Calculated properties

ωB97M-V//r2SCAN+rVV10 predicts that the reaction O-H* + Y(MeCp)3 → O-Y(MeCp)2* + MeCpH (first ligand exchange) on α-cristobalite SiO2(101) with 4.9 single silanols per nm² (1.63 nm² cell) (remark: r2SCAN+rVV10 missed its lab check on barriers) has a barrier height referenced to the adsorbed state of 0.78 eV, an energy of the transition state above the separated reactants of -0.70 eV, a ΔE‡_rev (adsorbed products) of 0.92 eV and an overall energy barrier including desorption (largest rise from any state to a later one) of 0.79 eV. RPBE//r2SCAN+rVV10 predicts that the reaction SiMe(NMe2)3 → SiMe(NMe2)2* + NMe2* (SiMe(NMe2)3 = tris(dimethylamino)(methyl)silane) on clean (110) surface of tungsten (simulation cell cross-section 1.13 nm²) (remark: r2SCAN+rVV10 missed its lab check on barriers) has a surface reaction barrier starting from the adsorbed state of 0.10 eV and a saddle-point energy relative to the isolated reactants of 1.24 eV.